Simulation summary

Au3K3Sb2 (No. 166), carriers: electrons; PBEsol, with HSE06's band energies; relative contribution of acoustic phonons to the resistivity for conduction electrons, to the nearest 5 per cent 0.0 %; HSE06 electron DOS effective mass 0.46 m_0
Na8Pd3As (P3m1), no spin; r²SCAN; ρ_calc 2.89 g/cm^3; E_coh 2.15 eV atom⁻¹; N(E_F) 0.651 per eV per atom
In2Ir3S2 (No. 166); r²SCAN; magnetic moment 0.00 μB per atom
ScLaN2 (No. 166); r²SCAN, of the electrons alone, at long wavelengths; refractive index 3.505; optical birefringence 0.224
TiSeCl (No. 59); rev-vdW-DF2; average volume per atom 21.1 Å³ per atom
MgCuAs (P63mc); r²SCAN; ρ_calc 5.51 g/cm^3
Ag2MgGeTe4 (I-4); r²SCAN+rVV10, averaged at 300 K; average hole effective mass 0.55 m_0
La4Ge3S12 (No. 161); r²SCAN+rVV10; magnetic moment 0.00 μB per atom
CuPH (No. 129); isotropic Eliashberg theory in r²SCAN; T_c (iso. Eliashberg, r2SCAN) 0.1 K
Ni2PaBaP2 (No. 164), wavelength: 633, thickness: 10; r²SCAN; minimum plasma energy over polarizations 1.52 eV; optical reflectance for 633 nm light 48 %; plasmonic figure of merit −ε′/ε″ at 633 nm 0.00; CIE L* 74; a* value 1; b* 8
ZnBa2F6 (No. 225); HSE; ion-clamped dielectric constant 2.40; lowest zone-centre optical mode frequency -97 1/cm; max. Gamma-point phonon frequency (incl. LO/TO splitting) 473 1/cm
In3CaP3 (No. 156); HSE; assured electron DOS mass m_de calculated with the HSE06 hybrid functional 0.11 m_0; valence-band N_v*K* at the HSE06 level 2.6; hole density-of-states effective mass (HSE06) 0.45 m_0; m_h* in the lightest direction (HSE06) 0.10 m_0; maximum effective mass of holes over all directions with the HSE06 hybrid functional 0.98 m_0; minimum vertical separation between the two highest valence bands near the VBM (HSE06) 0.63 eV